Calculated properties

A neutral As atom on P's site in clean InP (110) (surface supercell of 1.47 nm²) was studied in RPBE//r²SCAN+rVV10 (remark: r2SCAN+rVV10 missed its lab check), where its segregation energy from the sixth atomic layer to the top atomic layer (negative if favourable) equals -0.27 eV, its segregation energy from the sixth atomic layer to the second atomic layer (negative if favourable) equals -0.02 eV, its segregation energy from the sixth atomic layer to the third atomic layer (negative if favourable) equals -0.04 eV and its segregation energy from the sixth atomic layer to the fourth atomic layer (negative if favourable) equals 0.00 eV.
A neutral Si atom on In's site in clean InSb (110) (surface supercell of 1.80 nm²) was studied in RPBE//r²SCAN+rVV10 (remark: r2SCAN+rVV10 missed its lab check), where its segregation energy from the sixth atomic layer to the top atomic layer (negative if favourable) equals -0.25 eV, its segregation energy from the sixth atomic layer to the second atomic layer (negative if favourable) equals -0.04 eV, its segregation energy from the sixth atomic layer to the third atomic layer (negative if favourable) equals -0.13 eV and its segregation energy from the sixth atomic layer to the fourth atomic layer (negative if favourable) equals 0.02 eV.